{"compound": "AlCu", "space_group": "R-3m", "system": "(11-20) slab, 4.2 Å film", "method": "PET-OMat-S (machine-learned potential)", "surface energy [J/m2]": 1.32}
{"compound": "tetragonal silver gallium sulfide", "system": "(110) slab, 12.0 Å film", "method": "PET-OMAD-S+D3(BJ) (machine-learned potential)", "surface energy [J/m2]": 0.68}
{"compound": "MoGeSi", "space_group": "C2/m", "system": "(110) surface, 9.0 Å film", "method": "DFT-PBEsol", "surface energy [J/m2]": 2.14}
{"compound": "fcc palladium", "system": "(111) slab, 9.1 Å film", "method": "DFT-PBEsol", "remark": "doubtful: it includes the strain energy of another functional's geometry", "surface energy [J/m2]": 1.73, "experiment": "Pd (fcc, Fm-3m): mean surface energy = 2.1 J/m²"}
{"compound": "Nb3Ta", "space_group": "Fm-3m", "system": "(110) slab, 4.7 Å film", "method": "DFT (r2SCAN)", "remark": "doubtful: it includes the strain energy of another functional's geometry", "surface energy [J/m2]": 2.31}
{"compound": "CuInNi", "space_group": "P3m1", "system": "(11-20) slab, 4.2 Å film", "method": "DFT-PBE", "remark": "doubtful: it includes the strain energy of another functional's geometry", "surface energy [J/m2]": 1.05}
{"compound": "α-cristobalite SiO2", "space_group": "P41212", "system": "(001) surface, 8.8 Å film", "method": "PBE+D3(BJ)", "remark": "doubtful: it includes the strain energy of another functional's geometry", "surface energy [J/m2]": 1.99, "experiment": "SiO2 (amorphous): mean surface energy = 0.26 J/m² (296 K, total surface energy (enthalpy), heat of solution)"}
{"compound": "TiWTaC3", "space_group": "P3m1", "system": "(11-20) surface, 9.2 Å film", "method": "DFT-PBEsol", "surface energy [J/m2]": 3.32}